Simulation summary

Calculations on LaZnPO (space group R-3m) (uniaxial strain ε = -4.5% along [11-20]) with r²SCAN+D3(BJ) yield a strain energy of 18.43 meV atom⁻¹ and a longitudinal stress in uniaxial tension (+) or compression (−) of -7.200 GPa.
With LDA, we obtain for LiBeAs (space group P4/nmm) (-1.5% biaxial strain in the (100) plane) a strain energy of 3.231 meV atom⁻¹ and a mean in-plane stress σ_∥ (positive = tensile) of -2.533 GPa.
With HISS, we obtain for Rb2In2PbSn (space group P4mm) (+5.4% shear strain between [001] and [110]) a strain energy of 2.131 meV atom⁻¹ and a shear stress of 0.385 GPa.
With GFN1-xTB (tight binding), we obtain for PtS (space group P4_2/mmc) ((100) in-plane biaxial strain of -3%) a strain energy of 17.34 meV atom⁻¹ and a mean in-plane stress σ_∥ (positive = tensile) of -5.181 GPa.
With PET-OMat-S (machine-learned potential), we obtain for In4Ga3P3As4 (space group R3m) (uniaxial strain ε = +3% along [0001]) a strain energy of 7.413 meV atom⁻¹ and a longitudinal stress in uniaxial tension (+) or compression (−) of 3.060 GPa.
With PBEsol, we obtain for GaAl2BP4 (space group P3m1) ((0001) in-plane biaxial strain of +1%) a strain energy of 2.144 meV atom⁻¹ and a mean in-plane stress σ_∥ (positive = tensile) of 1.959 GPa.
With SevenNet-l3i5+D3(BJ) (machine-learned potential), we obtain for ordered GaTe0.5Se0.5 (space group R3m) ((0001) in-plane biaxial strain of -1.5%) a strain energy of 2.900 meV atom⁻¹ and a mean in-plane stress σ_∥ (positive = tensile) of -1.116 GPa.
With SevenNet-0 (machine-learned potential), we obtain for ordered MgSe0.4Te0.6 (space group I-4m2) (uniaxial strain ε = +1.6% along [001]) a strain energy of 0.683 meV atom⁻¹ and a longitudinal stress in uniaxial tension (+) or compression (−) of 0.448 GPa.
With PET-OMat-S (machine-learned potential), we obtain for Ti6HfAl (space group P-6m2) ((0001) in-plane biaxial strain of +0.5%) a strain energy of 0.391 meV atom⁻¹ and a mean in-plane stress σ_∥ (positive = tensile) of 0.714 GPa.
Calculations on β1-Cu3Al (space group Fm-3m) ((111) in-plane biaxial strain of +2%) with EAM (force field) yield a strain energy of 7.406 meV atom⁻¹ and a mean in-plane stress σ_∥ (positive = tensile) of 4.350 GPa.
Calculations on Al6P5As (space group P-4m2) (+1.6% uniaxial strain along [001], other dimensions held) with r2SCAN yield a strain energy of 2.208 meV atom⁻¹ and a longitudinal stress in uniaxial tension (+) or compression (−) of 2.123 GPa.
With r2SCAN, we obtain for CdZn3Se2Te2 (space group Cm) (under biaxial strain of +3.6% in the (001) plane, other dimensions fixed) a strain energy of 24.10 meV atom⁻¹ and a mean in-plane stress σ_∥ (positive = tensile) of 3.651 GPa.
With PBEsol+D3(BJ), we obtain for In2Al2NP3 (space group Amm2) ((001) in-plane biaxial strain of -1.5%) a strain energy of 2.981 meV atom⁻¹ and a mean in-plane stress σ_∥ (positive = tensile) of -1.668 GPa.
With PET-OMat-S+D3(BJ) (machine-learned potential), we obtain for KNaPb2Br6 (space group R3) (uniaxial strain ε = +2.4% along [1-100]) a strain energy of 0.776 meV atom⁻¹ and a longitudinal stress in uniaxial tension (+) or compression (−) of 0.292 GPa.
With GAM, we obtain for ordered BeS0.5Te0.5 (space group I-42d) ((001) in-plane biaxial strain of +1.2%) a strain energy of 1.907 meV atom⁻¹ and a mean in-plane stress σ_∥ (positive = tensile) of 1.432 GPa.
Calculations on YRu2GeSi (space group I4mm) (under biaxial strain of +3% in the (001) plane, other dimensions fixed) with optB86b-vdW yield a strain energy of 32.11 meV atom⁻¹ and a mean in-plane stress σ_∥ (positive = tensile) of 9.537 GPa.